First-principles data

W₂CrMoO₁₂ (Imm2)
functional: PBE
remark: doubtful: it includes the strain energy of another functional's geometry
formation energy: -1.9 eV per atom

CdPtF₆ (R-3m)
functional: PBE0@PBE
computed lowest direct band-gap energy E_dir: 5.514 eV

tetragonal ZrO₂, biaxially strained by +3% in the (001) plane
functional: PBE
computed energy band gap: 3.4 eV
experimental value: unstrained ZrO2 (tetragonal, P42/nmc): band gap 5.8 eV

AuSn2Bi2 (C222)
functional: PBEsol
formation energy: 0.0 eV per atom

PbTi2SnO6 (P4/mmm), at 4.5 GPa
functional: PET-OMat-S (machine-learned potential)
atomic volume: 12 Å^3/atom

NbMo₃Se₂Te₆ (Cm)
functional: rev-vdW-DF2
atomic volume: 24 Å^3/atom

CdSbSnBr (Pmmn)
functional: r2SCAN
remark: doubtful: it includes the strain energy of another functional's geometry
formation energy: -0.2 eV per atom

Cr₃GaP (Pm-3m)
functional: PBE
magnetization M: 1.6 μ_B/atom